DFT results

| Crystal | Case | Functional | Remark | Final-state energy with products adsorbed, relative to reactants at infinite separation [eV] | Reaction energy between isolated reactants and isolated products [eV] | Gaseous product desorption energy [eV] |
|---|---|---|---|---|---|---|
| a-HfO₂ (6.7 OH/nm²) | reaction C4H11O3Si* + H2O → Si(nBu)(OH)3 + OH* at a full inhibitor layer of butyltrihydroxysilane (bound by Si(nBu)(OH)3 + OH* → SiC4H11O3* + H2O; 4.2 per nm²), 1.19 nm² surface unit cell | rev-vdW-DF2//r2SCAN+rVV10 | r2SCAN+rVV10 missed its lab check on layers' densities and losses; one patch of a glass that a learned potential made; the reference surface relaxed to a lower form | -0.09 | 1.10 | 1.20 |